DFT results

| crystal | space group | method | density [g/cm3] | energy above the convex hull of competing phases [meV per atom] | atomization energy per atom [eV per atom] | DOS at the Fermi level [per eV per atom] |
|---|---|---|---|---|---|---|
| MnSb10Te7 | #164 | r2SCAN+rVV10 | 6.45 | 21 | 2.84 | 0.05 |